compound	case	functional	remark	initial-state contribution to the O 1s binding energy shift from the average over O atoms in the defect-free film [eV]	initial-state oxygen 1s core-electron binding energy minus that of the same atom without the defect [eV]
amorphous ternary oxide containing indium and gallium in a mole ratio of 1 to 5	O atom (bonded to 3 Ga; 3.25 Å from the defect) at an O vacancy with one H 2.2 Å away (charge -1; as H on metal; the missing O was bonded to 3 Ga; the metals nearest to the vacant site are Ga at 1.5 Å, Ga at 1.6 Å, Ga at 2.2 Å, In at 3.2 Å and Ga at 3.4 Å)	r2SCAN	not checked against measurements; a learned potential made the glass; metals trap two of the electrons, and in HSE06 such forms are almost never as stable as charge +1; without the cell's charged background, about 0.2 eV higher per unit of positive charge; with the core hole its sign may differ	0.07	-0.29
amorphous ternary oxide containing gallium and zinc in a mole ratio of 5 to 1	O atom (bonded to 3 Ga; 3.46 Å from the defect) at interstitial H (charge +1; as a hydroxyl; nearest metals Ga at 2.4 Å, Ga at 2.5 Å, Ga at 2.5 Å, Zn at 3.0 Å and Ga at 3.1 Å)	r2SCAN	not checked against measurements; a learned potential made the glass; without the cell's charged background, about 0.2 eV higher per unit of positive charge; with the core hole its sign may differ	0.24	0.55
amorphous In-Zn oxide (In:Zn = 2:1)	O atom (bonded to 2 In and 2 Zn; 3.45 Å from the defect) at an O vacancy holding one H (charge +1; as H on metal; the missing O was bonded to 2 In and 1 Zn; nearest metals Zn at 1.8 Å, In at 2.1 Å, In at 2.6 Å, In at 3.7 Å and Zn at 3.8 Å)	r2SCAN	not checked against measurements; a learned potential made the glass; includes a lasting rearrangement of the glass; without the cell's charged background, about 0.2 eV higher per unit of positive charge; with the core hole its sign may differ	0.01	0.08
a-InGaZnO4 obtained at a quenching rate of 3 K ps⁻¹	O atom (bonded to 1 In and 3 Zn; 2.66 Å from the defect) at interstitial H (charge +1; as a hydroxyl; nearest metals Ga at 2.4 Å, Zn at 2.5 Å, In at 2.6 Å, In at 3.1 Å and Zn at 3.1 Å)	r2SCAN	not checked against measurements; a learned potential made the glass; without the cell's charged background, about 0.2 eV higher per unit of positive charge; with the core hole its sign may differ	-0.03	0.22
amorphous ternary oxide containing indium and gallium in a mole ratio of 3 to 1	O atom (bonded to 3 In; to 4 In without the defect; 3.42 Å from the defect) at interstitial H (charge +1; as a hydroxyl; nearest metals In at 2.4 Å, In at 2.6 Å, Ga at 2.8 Å, In at 2.8 Å and In at 3.0 Å)	r2SCAN	not checked against measurements; a learned potential made the glass; includes a lasting rearrangement of the glass; without the cell's charged background, about 0.2 eV higher per unit of positive charge; with the core hole its sign may differ	-0.53	-0.82
amorphous In-Ga-Zn oxide (In:Ga:Zn = 2:1:3)	O atom (bonded to 1 In, 1 Ga and 1 Zn; 3.20 Å from the defect) at interstitial H (charge -1; as H on metal; nearest metals Ga at 1.6 Å, In at 1.9 Å, Zn at 2.7 Å, Zn at 3.0 Å and Ga at 3.2 Å)	r2SCAN	not checked against measurements; a learned potential made the glass; usually not the lowest form at this charge; without the cell's charged background, about 0.2 eV higher per unit of positive charge; with the core hole its sign may differ	-0.46	-0.13
In2O3 in the amorphous state	O atom (bonded to 3 In; 2.32 Å from the defect) at an O vacancy holding two H (charge +2; as one H on metal and a hydroxyl; the missing O was bonded to 4 In; nearest metals In at 2.1 Å, In at 2.1 Å, In at 2.4 Å, In at 2.6 Å and In at 3.5 Å)	r2SCAN	not checked against measurements; a learned potential made the glass; without the cell's charged background, about 0.2 eV higher per unit of positive charge; with the core hole its sign may differ	0.14	0.66
amorphous Ga-Zn oxide (Ga:Zn = 2:1)	O atom (bonded to 3 Ga; 2.61 Å from the defect) at interstitial H (charge -1; as a hydroxyl; nearest metals Ga at 2.4 Å, Zn at 2.7 Å, Ga at 2.7 Å, Ga at 3.0 Å and Zn at 3.1 Å)	r2SCAN	not checked against measurements; a learned potential made the glass; metals trap two of the electrons; without the cell's charged background, about 0.2 eV higher per unit of positive charge; with the core hole its sign may differ	0.52	-0.06
amorphous ternary oxide containing indium and gallium in a mole ratio of 1 to 1	O atom (neighbours Ga at 1.96 Å (which has 5 O), In at 2.17 Å (5 O), In at 2.19 Å (5 O), In at 2.37 Å (6 O); 2.93 Å from the defect) at interstitial H (charge -1; as H on metal; nearest metals In at 1.7 Å, Ga at 2.7 Å, In at 2.8 Å, Ga at 2.8 Å and Ga at 3.4 Å)	r2SCAN	not checked against measurements; a learned potential made the glass; usually not the lowest form at this charge; without the cell's charged background, about 0.2 eV higher per unit of positive charge; with the core hole its sign may differ	0.04	0.28
amorphous ternary oxide containing indium and gallium in a mole ratio of 1 to 2	O atom (neighbours Ga at 1.84 Å (which has 4 O), Ga at 1.86 Å (4 O), Ga at 1.99 Å (4 O); H at 2.28 Å; 2.28 Å from the defect) at an O vacancy holding one H (charge +1; as H on metal; the missing O was bonded to 3 Ga; nearest metals Ga at 1.7 Å, Ga at 1.9 Å, Ga at 2.2 Å, In at 3.2 Å and Ga at 3.7 Å)	r2SCAN	not checked against measurements; a learned potential made the glass; includes a lasting rearrangement of the glass; without the cell's charged background, about 0.2 eV higher per unit of positive charge; with the core hole its sign may differ	0.57	0.81
amorphous In-Ga-Zn oxide (In:Ga:Zn = 1:4:1)	O atom (bonded to 3 Ga; 3.11 Å from the defect) at interstitial H (charge +1; as a hydroxyl; nearest metals Ga at 2.2 Å, Zn at 2.4 Å, Ga at 2.7 Å, In at 2.8 Å and In at 2.9 Å)	r2SCAN	not checked against measurements; a learned potential made the glass; without the cell's charged background, about 0.2 eV higher per unit of positive charge; with the core hole its sign may differ	0.78	0.15
amorphous In-Zn oxide (In:Zn = 1:5)	O atom (bonded to 3 Zn; to 4 Zn without the defect; 2.51 Å from the defect) at interstitial H (charge +1; as a hydroxyl; nearest metals Zn at 2.4 Å, Zn at 2.4 Å, Zn at 2.6 Å, Zn at 2.6 Å and In at 2.7 Å)	r2SCAN	not checked against measurements; a learned potential made the glass; without the cell's charged background, about 0.2 eV higher per unit of positive charge; with the core hole its sign may differ	-0.57	0.05